[HSE06 hybrid DFT] V_O with added Cl near the a-HfO2/a-SiO2 interface, 5.5 Å into the amorphous HfO2 from interface 1 (remark: one site in one model; its depth differs with its charge): net spin magnetic moment in charge state -1 = 0.00 μ_B, shortest interatomic distance from the Cl atom to a bonded neighbour, Hf, charge state -1 = 2.689 angstrom, atomic charge of Cl in the intrinsic atomic orbital basis, charge state -1 = -0.28 e
[r2SCAN+rVV10] bare Ta(110), reaction CoCp(CO)2 → Co(C5H5)(CO)* + CO* (dissociative adsorption), 1.23 nm² cell (remark: this method missed its lab check on barriers; a structure isn't fully relaxed): activation barrier relative to the adsorbed state = 0.42 eV, transition-state energy relative to the separated reactants = -6.38 eV
[r2SCAN + T-matrix and Boltzmann transport] silicon-I, sulfur on a lattice site (S_Si), neutral, 1e20 defects/cm³ (remark: this method missed its lab check; rough, as its electronic state depends on the k-points; sensitive to a small gap between the defect's levels): κL (300 K, boundary MFP 20 nm) = 12.8 W/m-K, κL (300 K, boundary MFP 100 nm) = 22.2 W/m-K, κL (300 K, boundary MFP 1000 nm) = 30.7 W/m-K
[DFT (PBEsol)] isolated Mg adatom on NH-terminated TiN(111) (1 ML NH on the sites of the next N layer), unreacted with the surface (remark: the same calculation in r2SCAN+rVV10 missed its lab check; an idealized termination): energy required to remove the adatom from the surface to vacuum as a free atom = 1.61 eV
[r2SCAN with a full core hole] amorphous oxide with a metal composition of In:Ga:Zn = 2:1:1, O atom (of a hydroxyl; neighbours Ga at 1.89 Å (which has 4 O), In at 2.22 Å (6 O); H at 0.966 Å; 0.97 Å from the defect) at interstitial H (charge +1; as a hydroxyl; nearest metals Ga at 2.5 Å, In at 2.7 Å, In at 3.0 Å, In at 3.3 Å and Zn at 3.5 Å), 1 eV broadening, energy scale calibrated to ZnO's measured peak (remark: such values missed their lab check; a learned potential made the glass): O K-edge absorption threshold (taken at a cross-section of 0.25 Mb) = 533.95 eV, O K-edge XAS centroid (528–548 eV) = 539.40 eV, O K-edge NEXAFS peak position (1st of 2) = 535.7 eV, O K-edge XAS peak position (peak 2 of 2) = 541.0 eV
[HSE06 hybrid DFT] 2H-tungsten diselenide, molybdenum–phosphorus defect pair (Mo_W–P_Se), 2H polytype, at the measured lattice, charge -1, Cs symmetry, local vibrational mode: the highest of 4: harm. freq. = 396 1/cm
[one-shot HSE06 on r2SCAN+rVV10 orbitals and geometries] t-Hf0.5Zr0.5O2 (101) slab in vacuum (P42/nmc, 6 cation layers), indexed on a 3.6 × 3.6 × 5.2 Å cell, Hf and Zr in alternate planes, bare, doped with 2 Sm for Hf and 1 O vacancy per 45 Å² cell, dopants in the middle layers (remark: not checked against measurements; the doped film is only metastable; includes a rearrangement of a face): Sm incorporation energy from bixbyite Sm2O3 with monoclinic HfO2 formed = -0.226 eV per Sm
[harmonic transition-state theory on RPBE//rev-vdW-DF2] the reaction BH3* → BH2* + H* on Rh(211) precovered with 5.6 Cl per nm², 1.07 nm² cell (remark: any barrier to entering the layer is left out): decadic logarithm of the reactive sticking coefficient at 300 °C in the absence of blocking by the layer = 0.0
[LC-ωPBE-D3(BJ)/SMD//B3LYP-D4] Si-H cleavage by HF2⁻(aq) in Si(SiH3)3-H (cluster model for Si), 6 further explicit waters, etchant at 1 mol/L, an alternative to the lowest path found, direct path with no adduct (remark: this method missed its lab check): Gibbs energy of activation at 25 °C taken as the largest increase from the reactants or any preceding minimum = 103.0 kJ/mol
[optB86b-vdW] antiparallel-stacked HfS2 bilayer (interlayer sliding, AbC AcB → AbC BaC), at -4% biaxial strain, sites lettered from the bottom, anions in capitals (remark: not checked against measurements): interlayer shear strength = 259 MPa
[PBE0-D3(BJ)/SMD//B3LYP-D4] aqueous oxidation of the Si-Si bond of SiH(OSiH3)(SiH3)-SiH3 (a cluster model of silicon's native oxide) by ClO⁻, 3 further explicit waters, etchant at 1 mol/L, one-step oxidation (remark: this method missed its lab check): ΔG of the reactant complex vs. separated reactants (25 °C) = 34.7 kJ/mol, Gibbs energy of the transition state relative to the separated reactants (2 Si-O bonds form, Si-Si breaks and O-Cl breaks, 25 °C) = 49.1 kJ/mol, ΔG(separated reactants → product complex) at 25 °C = -443.6 kJ/mol
[RPBE on rescaled rev-vdW-DF2 geometries] single Zr-for-Si substitution 4.4 Å under the mixed Co–Si termination of CoSi(100) (remark: the same calculation in rev-vdW-DF2 missed its lab check on pure metals; the clean slab may be magnetic): substitution energy of Zr for Si relative to bulk Zr and bulk Si = 1.38 eV
[BEEF-vdW on rescaled rev-vdW-DF2 geometries] outward diffusion of F at the Ru(10-11) surface, 1.5 F atoms/nm², from its most stable site 2.15 to 4.3 Å deep to that up to 2.15 Å deep (remark: not checked against measurements; metastable, as a structure with a displaced host atom lies lower; the saddle leads to a state with a displaced host atom): overall activation barrier Ea (not ZPE-corrected) = 0.54 eV
[r2SCAN with HSE06 band edges] cubic ordered Ga0.75Al0.25P (P-43m), nitrogen interstitial (N_i), an ordered alloy (remark: a lower state may be missing; such peaks were too low in GaN): peak emission energy Eem for hole capture at charge -1 (if radiative) = 0.83 eV
[HISS] interstitial H near the interface of GeO2 on Ge(111), 1.5 Å into the amorphous GeO2 from interface 1, bonded to 1 O at charge +1, bonded to 1 O at charge -1 (remark: one site in one model; the H stays a proton, with its electrons on the stack's own atoms; the same calculation in HSE06 missed its lab check): +1/0 CTL with respect to the VBM of Ge = 0.60 eV, 0/-1 CTL with respect to the VBM of Ge = 0.85 eV
[DD-RSH-CAM] alpha-bismuth triselenide, antimony on the selenium site (Sb_Se), on the 6c site with 3 Bi neighbours at a mean 2.85 Å (remark: spin-orbit coupling matters here, and is left out; a charge may not be stable; an unsure finite-size correction; this method missed its lab check): (-/5+) thermodynamic transition level above the valence band edge = 0.24 eV, (-/5+) thermodynamic transition level below the conduction band edge = 0.51 eV
[r2SCAN on HSE06 geometries] C (Fd-3m), Be on C's site next to a vacancy of C, charge +1, spin 1/2, about Cs symmetry, nucleus: C with 3 C at 1.51 to 1.53 Å and 1 Be at 1.95 Å, 2.67 Å from the atom with the most spin, mean of 2 alike (remark: may not be the lowest state of this charge; in a test radical the isotropic part was over 25% off the all-electron value): A_iso(¹³C) = 23.8 MHz, dipolar ¹³C hyperfine coupling constant T (A∥ = a_iso + 2T) = 5.21 MHz
[transition-state theory on RPBE with PBEsol's prefactor] a single F adatom on Hf(0001) (remark: the same calculation in r2SCAN+rVV10 missed its lab check on barriers; the program warned about an electronic state; the slab's magnetism may be an artefact): single-path hopping rate in the most favourable direction at 25 °C = 6e+06 s⁻¹, single-path hopping rate in the most favourable direction at 100 °C = 9.1e+07 s⁻¹, single-path hopping rate in the most favourable direction at 250 °C = 2.1e+09 s⁻¹, single-path hopping rate in the most favourable direction at 400 °C = 1.2e+10 s⁻¹
[optB86b-vdW on r2SCAN geometries] hexagonal Re (rhenium) (P63/mmc), yttrium diffusion via vacancies, on Re's site, paired with a vacancy of Re (remark: not checked against measurements; may not be converged with the cell's size): impurity–vacancy binding energy (positive if attractive) = 1.23 eV
[BEEF-vdW + harmonic transition-state theory on rescaled rev-vdW-DF2 geometries and vibrations] indiffusion of atomic fluorine at the nickel/silicon-terminated NiSi(010) surface, axes b < a < c, the most weakly bound atom of an adsorbed layer of 5.2 F atoms/nm² (3 per cell), with the others left on the surface, from its most stable site up to 2.15 Å deep to that 2.15 to 4.3 Å deep (remark: not checked against measurements; a host atom moved far off its site; metastable, as a structure with a displaced host atom lies lower; a whole plane shifted sideways, so it may depend on the slab's size): common logarithm of the first-order rate constant (s⁻¹) at 200 °C = -0.9, common logarithm of the first-order rate constant (s⁻¹) at 300 °C = 1.4, common logarithm of the first-order rate constant (s⁻¹) at 400 °C = 3.1
[r2SCAN with HSE06 band edges] ordered Hf0.5Zr0.5O2 (P21), barium on the hafnium site (Ba_Hf), an ordered alloy, with the pure elements as reservoirs (remark: not converged with the cell's size; not checked against measurements): formation energy (EF = Eg/2) = 5.99 eV, energetically most favorable charge state, Fermi level halfway between VBM and CBM = -2 e
[HSE06 on r2SCAN geometries] amorphous oxide with a metal composition of In:Ga:Zn = 2:1:3, Zn atom (bonded to 4 O; to 5 O without the defect; 2.28 Å from the defect) at an O vacancy (charge +2; the missing O was bonded to 2 In and 1 Zn; nearest metals Zn at 2.3 Å, In at 2.3 Å, In at 2.8 Å, In at 3.1 Å and In at 3.2 Å) (remark: such values missed their lab check; a learned potential made the glass): ⁶⁷Zn quadrupolar coupling constant C_Q = 32.5 MHz
[r2SCAN with a full core hole] amorphous oxide with a metal composition of In:Ga:Zn = 10:1:1, O atom (neighbours In at 2.07 Å (which has 5 O), In at 2.07 Å (5 O), In at 2.15 Å (6 O)), defect-free, quenched sample 6, rearranged to a lower form, 1 eV broadening, energy scale calibrated to ZnO's measured peak (remark: not checked against measurements; a learned potential made the glass): O K-edge absorption intensity at the top of peak 1 of 4 (as a cross section) = 0.98 Mb, cross section at the 2nd of 4 maxima in the O K-edge NEXAFS = 0.61 Mb, O K-edge NEXAFS cross section at the 3rd of 4 maxima = 0.69 Mb, oxygen K-edge X-ray absorption cross section at peak 4 of 4 = 0.34 Mb
[rev-vdW-DF2] elementary step CH3CH2CH2CH* + * → CH3CH2CH2C* + H* on Ir(100) (remark: not checked against measurements): reaction energy at infinite separation of the adsorbed species = -0.82 eV
[rev-vdW-DF2] α-cristobalite SiO2(101) with 4.9 single silanols per nm², band of the bend of CH bonded to two C (mixed with the skeletal bend at C bonded to two C and Si; the 7th highest in wavenumber of 8 such; one mode per cell) at the reacting site after the step O-H* + SiPh(OMe)3 → O-SiPh(OMe)2* + MeOH, 1.6 nm² cell (remark: not checked against measurements; the product may have lower forms): infrared intensity I⊥ (per cell, field perpendicular to the surface plane) = 1.5 km/mol
[r2SCAN+rVV10 on rev-vdW-DF2 geometries] bare monoclinic WO3(001), ordered monolayer of the thiol C11H25NS (R-SH → RS* + H*, R = 11-aminoundecyl, H* on a surface anion) (remark: not checked against measurements; a small difference, which magnifies errors; at one density or more, protons moved, so the layer isn't quite the equation's product): incremental reaction energy per added molecule (1.84 → 3.69 nm⁻², negative if exothermic) = -1.9 eV
[r2SCAN ΔSCF on r2SCAN+rVV10 geometries] clean AlN(10-10) slab, N atom (bonded to H and 2 Si, and to Al of the surface; donating an H bond to N) of intact adsorbed SiMe3(NHSiMe3), coverage 0.59 per nm² (remark: its lab check passed, but had no case like this; at best metastable, as a reacted form is lower): BE(N 1s) relative to E_vac of the surface prior to adsorption (single-line experimental calibration) = 403.97 eV, N 1s relative binding energy (substrate line set to zero) = 2.86 eV, initial-state component of the N 1s binding energy shift with respect to the substrate line = 2.38 eV, final-state component of the N 1s CLS (referenced to the substrate line) = 0.48 eV
[r2SCAN-D4/SMD//B3LYP-D4] neutral Ti–O bond hydrolysis in Ti(OH)3–OTi(OH)3 (TiO2 cluster model) in water, 4 further explicit waters, in pure water, hydrolysis (remark: this method missed its lab check; includes the metal's uptake of water; the metal may hold too few waters; forms with a further bridge, which can be much lower, were left out): ΔG of the reactant complex vs. separated reactants (25 °C) = -10.4 kJ/mol, Gibbs energy of the activated complex for titanium–oxygen bond rupture minus that of the isolated reactants at 25 °C = 37.0 kJ/mol, ΔG(separated reactants → product complex) at 25 °C = 25.8 kJ/mol
[rev-vdW-DF2] the reaction CH3CH(CH3)NH2* → CH3CH(CH3)NH* + H* on Co/Si-terminated CoSi2(110) (remark: not checked against measurements): reaction energy at infinite separation of the adsorbed species = -0.41 eV
[HSE06 hybrid DFT] InAlP2 (P-4m2), interstitial Na (remark: a lower state may be missing; this method missed its lab check): most positive stable charge = 1 e, q_min (lowest stable charge state) = 0.00 e
[LAK with a full core hole on r2SCAN geometries] melt-quenched amorphous InGaZnO4 (quench rate 3 K/ps), O atom (neighbours Ga at 1.85 Å (which has 4 O), In at 2.02 Å (5 O), In at 2.13 Å (5 O)), defect-free, quenched sample 8, 1 eV broadening, energy scale calibrated to ZnO's measured peak (remark: such values missed their lab check; a learned potential made the glass): O K-edge absorption threshold (taken at a cross-section of 0.25 Mb) = 531.79 eV, O K-edge XAS centroid (528–548 eV) = 538.61 eV, O K-edge NEXAFS peak position (1st of 3) = 533.5 eV, O K-edge XAS peak position (peak 2 of 3) = 538.4 eV, energy position of peak 3 of 3 in the O K-edge absorption spectrum = 543.7 eV
[DFT-LDA] perovskite NaTaO3, (110) film at -2% biaxial strain, space group Pnma, pseudocubic axes a ≤ b (remark: the same calculation in PBEsol on the r2SCAN+rVV10 structure missed its lab check): high-frequency dielectric constant along a = 5.31, relative permittivity at optical frequencies for E ∥ b = 5.31, optical-frequency dielectric constant for E ∥ c = 5.27